First-principles data

When anti-K2NiF4-type Ca4P2O (001) covered by hexagonal Mo2GaC (10-10) is calculated with r2SCAN+rVV10 (remark: this method failed a lab check: work of separation), the W_sep is 1.02 J m⁻².
We ran r2SCAN+rVV10 on Pb (111) on top of ZrN (110) and found that its W_sep is 1.80 J m⁻², its work of adhesion (capped at twice the metal surface energy) is 0.93 J m⁻², its contact angle θ is 0 degrees and its interfacial distance is 2.55 Å.
When chalcopyrite AgInTe2 (110) covered by matlockite-type CaHBr (001) is calculated with r2SCAN+rVV10, the W_sep is 0.16 J m⁻², the shortest film–substrate distance is 3.64 Å and the interface dipole is -0.02 eV.
We ran r2SCAN+rVV10 on Pm-3n Nb3Ge(100) on P21/c La2SiO5(100) (remark: this method failed a lab check: work of separation) and found that its W_sep is 1.86 J m⁻².
When P4/mmm CoPt(100) on P4/nmm ZrSiS(001) is calculated with r2SCAN+rVV10, the W_sep is 2.01 J m⁻², the shortest film–substrate distance is 2.29 Å and the CPD is 0.02 eV.
When cubic La2Hf2O7 (110) covered by orthorhombic LaGaO3 (001) is calculated with r2SCAN+rVV10, the W_sep is 0.98 J m⁻², the shortest film–substrate distance is 2.08 Å and the interface dipole is 0.70 eV.
We ran r2SCAN+rVV10 on tetragonal Sr2TiO4 (110) covered by monoclinic TaSe3 (001) (remark: this method failed a lab check: work of separation) and found that its W_sep is 0.57 J m⁻².
We ran r2SCAN+rVV10 on hexagonal InN (11-20) covered by body-centered cubic V (100) (remark: this method failed a lab check: work of separation) and found that its W_sep is 5.53 J m⁻².
When tetragonal Ba2ZnN2 (001) covered by cubic Ge (100) is calculated with r2SCAN+rVV10, the W_sep is 2.14 J m⁻², the shortest film–substrate distance is 1.94 Å and the interface dipole is 3.77 eV.
When cubic PbSe (100) covered by hexagonal Tb (0001) is calculated with r2SCAN+rVV10 (remark: this method failed a lab check: work of separation), the W_sep is 2.13 J m⁻².
We ran r2SCAN+rVV10 on trigonal Co2AlSi2 (11-20) covered by cubic CoSi (100) and found that its W_sep is 3.28 J m⁻², its shortest film–substrate distance is 2.16 Å and its CPD is -0.39 eV.
We ran r2SCAN+rVV10 on tetragonal Pr2O2Te (101) covered by orthorhombic Ag2GeS3 (100) and found that its W_sep is 1.00 J m⁻², its shortest film–substrate distance is 2.29 Å and its interface dipole is 2.39 eV.